Calculated properties

According to PBE+D3(BJ), Hf2 S8 Ti1 Zr1 [P2/m] (+2.25% shear strain between [010] and [001]) has a mean nearest-neighbour distance of 2.497 Å, a shortest S–neighbor distance in the first coordination shell of 2.447 Å and a longest S–X distance (X = first-shell neighbor) of 2.544 Å.
At the PBEsol level, Ba2YGaS5 [Cmc21] (-1% biaxial strain in the (010) plane) shows a computed minimum direct band gap of 1.646 eV.
At the PET-OMat-S (machine-learned potential) level, Cu4 Mo1 Ti1 [F-43m] shows a G_Hill of 54.98 GPa, a Young's modulus (Voigt–Reuss–Hill average) of 147.3 GPa, a single-crystal elastic constant C11 of 240.0 GPa, a single-crystal elastic constant C12 of 109.6 GPa, a single-crystal elastic constant C44 of 49.05 GPa and a Hill-averaged Poisson ratio of 0.340.
At the PBEsol level, Al3 C5 Ta3 [P6_3/mmc] shows a mean atomic volume of 11.0 Å3/atom.
At the PBEsol level, Cd1 Hg1 S2 [P3m1] shows a D_calc of 6.220 g/cm3, a mean nearest-neighbour distance of 2.535 Å, a cell length a of 4.149 Å, a c of 13.51 Å and a mean Hg-site bond distance (CN = 4) of 2.545 Å.
According to PBE, Al1 Ga2 In1 O6 [R3] (+1% biaxial strain in the (0001) plane) has a mean atomic volume of 10.6 Å3/atom.
At the r2SCAN level, In2 Mn1 Rh1 [Fm-3m] (at 3 GPa) shows a magnetization M of 1.09 μB/atom.
At the PBEsol level, Ga4 Ni3 [C2/m] (+3% shear strain between [010] and [100]) shows a mean nearest-neighbour distance of 2.391 Å, a shortest Ga–neighbor distance in the first coordination shell of 2.381 Å and a longest Ga–X distance (X = first-shell neighbor) of 2.527 Å.